Simulation summary

TaNbCSe2, isolated sheet by rev-vdW-DF2 -> ΔE_f -0.8 eV per atom
ZrCu (Cmmm, #65) by LDA (remark: doubtful: it includes the strain energy of another functional's geometry) -> ΔE_f -0.1 eV per atom
CaCoAuSiGe (Imm2), 3 + 3 superlattice by PBEsol -> ΔE_f -0.5 eV per atom
Cr3Si-type Ti3Pt by vdW-DF3-opt1 (remark: doubtful: it includes the strain energy of another functional's geometry) -> ΔE_f -0.7 eV per atom
YbPtPb2 (P4/mmm, #123) by MACE-MPA-0 (machine-learned potential) -> ΔE_f -0.4 eV per atom
B19 WIr by r2SCAN -> ΔE_f -0.3 eV per atom
MoNi3Cu2Pd2 (Pm, #6), 2/2 SL by r2SCAN -> ΔE_f 0.1 eV per atom
Sr2Au (Fm-3m, #225) by rSCAN (remark: doubtful: it includes the strain energy of another functional's geometry) -> ΔE_f -0.5 eV per atom
Ni2Pd2Si (Cmmm), 1 + 1 superlattice by SOGGA -> ΔE_f -0.3 eV per atom
CsRbBr2Cl4 (R-3m, #166), 1/1 SL by SevenNet-l3i5 (machine-learned potential) -> ΔE_f -1.1 eV per atom
LuScCu2Si2 (P-3m1, #164), 1/1 SL by WC (remark: doubtful: it includes the strain energy of another functional's geometry) -> ΔE_f -0.7 eV per atom
NbAl (I41/amd) by r2SCAN -> ΔE_f -0.3 eV per atom
Sr2Li2BiSbTe6 (P-1), 2 + 2 superlattice by r2SCAN -> ΔE_f -1.0 eV per atom
L12 PtCo3 by RPA@PBEsol (remark: doubtful: it includes the strain energy of another functional's geometry) -> ΔE_f -0.1 eV per atom
Ca2AgO3 (C2/m) by SevenNet-l3i5 (machine-learned potential) -> ΔE_f -2.0 eV per atom
LaAlY2Ag4 (P4/nmm, #129), 2/2 SL by r2SCAN -> ΔE_f -0.3 eV per atom
Ca2PdIrIn (Pmmm, #47), 1/1 SL by vdW-DF-C09 (remark: doubtful: it includes the strain energy of another functional's geometry) -> ΔE_f -0.6 eV per atom
Ta4Mn3Fe (Pmmm, #47) by PET-OMat-S (machine-learned potential) -> ΔE_f -0.3 eV per atom
Sc2Ti2GaGe (P4mm, #99), 1/1 SL by LDA (remark: doubtful: it includes the strain energy of another functional's geometry) -> ΔE_f -0.6 eV per atom
Cs2KCu3AsP (R3m, #160) by LDA (remark: doubtful: it includes the strain energy of another functional's geometry) -> ΔE_f -0.2 eV per atom
delta′-NbN (P63/mmc) by WC (remark: doubtful: it includes the strain energy of another functional's geometry) -> ΔE_f -1.3 eV per atom; vs experiment: NbN (phase not stated): formation enthalpy = -59 kcal/mol (298 K)
SrAgAu4 (P-6m2, #187) by PBEsol -> ΔE_f -0.4 eV per atom
Ba8PbGeP2 (P4/mmm, #123), 1/1 SL by PET-OMat-S (machine-learned potential) -> ΔE_f -0.6 eV per atom
Cu2InAlS2Te2 (P1) by PET-MAD-S 1.6 (machine-learned potential) -> ΔE_f -0.6 eV per atom